Calculated properties

compound; system; method; remark; lower limit of log10 of the uptake rate on TiN(100) over that on Si3N4 (150 °C); lower limit of log10 of the uptake rate on TiN(100) over that on Si3N4 (250 °C); lower limit of log10 of the uptake rate on TiN(100) over that on Si3N4 (350 °C); upper limit of log10 of the uptake rate on TiN(100) over that on Si3N4 (150 °C); upper limit of log10 of the uptake rate on TiN(100) over that on Si3N4 (250 °C); upper limit of log10 of the uptake rate on TiN(100) over that on Si3N4 (350 °C)
clean TiN(100) vs. amorphous Si3N4 (4.3 NH2/nm², 4.3 NH/nm²); "initial uptake of tricarbonyl(trimethylenemethane)ruthenium after the inhibitor benzotriazole (100 Pa; a layer with a one-molecule gap in each cell wherever it stays), precursor pressure of 10 Pa"; transition-state theory on r2SCAN+rVV10 (no better than guessing on published processes); "this method missed its lab check on sticking probabilities; first steps on ideal surfaces, not a film's selectivity; one patch of a glass that a learned potential made; the limits are for a further step that takes 1 s or no time; the slab has a lower form; this approach missed its lab check on selectivity; uptake on Si3N4 is rough; uptake on TiN(100) is rough"; -21.5; -19.5; -18.5; -15.8; -13.0; -11.3